DFT results

formula; space group; method; result
triclinic PuHCl4; P-1; hybrid DFT (HSE06); theoretical smallest direct gap 3.45 eV
tetragonal disodium zinc pyrophosphate; P42/mnm; DFT (r2SCAN); "average partial charge on sodium by Bader partitioning 0.91 e; average partial charge on zinc by Bader partitioning 1.40 e; average partial charge on phosphorus by Bader partitioning 3.86 e; average partial charge on oxygen by Bader partitioning -1.56 e"